Simulation summary

ordered Zr0.5Ti0.5O2 (space group P-4m2) was studied in GGA-PBEsol, where its unit-cell parameter a equals 3.477 Å, its unit-cell parameter c equals 5.147 Å, its mass density equals 5.421 g/cm3 and its mean NN distance equals 1.981 Å. In experiments on Zr0.5Ti0.5O2 (orthorhombic, Pbcn), the density is 5.15 g/cm³ (theoretical density from unit cell).

ordered Mo0.375W0.625N (space group C2/m) (uniaxial [001] strain of -1.2%) was studied in GGA-PBE, where its volume equals 10 A^3/atom.

Ti3SeS2 (space group Cm) (uniaxial [100] strain of +1.6%) was studied in GFN1-xTB (tight binding), where its density of states within about 0.2 eV of the Fermi energy equals 2.040 states/eV per atom.

Within PBE0, zinc blende BeO is found to have a calculated minimum vertical band gap of 10.02 eV. Measurements on BeO (P63mc) find a band gap of 10.6 eV.

Within MACE-MPA-0 (machine-learned potential), CoNi3Si8 (space group Pmmm) (uniaxial [001] strain of +3.6%) is found to have a volume of 13 A^3/atom.

LaAgO2 (space group R-3m) was studied in GGA-PBE, where its conduction-band effective mass equals 0.75 m₀.

Within GGA-PBEsol, HfGe2SiO8 (space group Cmmm) is found to have a longest Hf bond length in the first coordination shell of 2.039 Å.

An isolated sheet of WReS4 was studied in GGA-PBE, where its work function equals 4.3 eV.

Within PBE+D3(BJ), ordered HfSe1.5Te0.5 (space group P-3m1) (P-3m1 chemical order, 25% hetero-pairs) is found to have a volume of 25 A^3/atom.

SiO2 (space group Pccn) (+2% (100) biaxial strain) was studied in r²SCAN (remark: doubtful), where its E_strain equals 6.713 meV/atom.

Within LDA, TiAlN2 (space group P3m1) is found to have a density of states within about 0.4 eV of the Fermi energy of 0.363 states/eV per atom, a spin polarization P close to the Fermi level of 0.81 % and a highest spin magnetic moment among all atomic sites of 0.240 Bohr magnetons.

Within GGA-PBEsol, hcp Li is found to have a mass density of 0.566 g/cm3 and a unit-cell parameter a of 3.068 Å. Experiment gives it a density of 0.544 g/cm³ (hcp, 78 K, X-ray diffraction) and a = 3.111 Å (β (A3, hcp), below 78 K).

Within r²SCAN, In4NPAs2 (space group R3m) is found to have a volume of 24 A^3/atom.

An isolated sheet of ScGe2SbSe5 (both in-plane lattice constants changed by -3%) was studied in GGA-PBEsol, where its mean NN distance equals 2.702 Å, its height difference Δz between the highest and lowest atoms equals 13.35 Å, its shortest Se–neighbor distance in the first coordination shell equals 2.581 Å and its longest Se bond length in the first coordination shell equals 2.961 Å.

TaPbGe2 (space group P-4m2) was studied in PW91 (remark: doubtful: it includes the strain energy of another functional's geometry), where its formation enthalpy equals 0.7 eV per atom.

PtAu (space group P4/mmm) was studied in r2SCAN+rVV10, where its density of states within about 0.2 eV of the Fermi energy equals 0.728 states/eV per atom and its average vF equals 5.342 10⁵ m/s.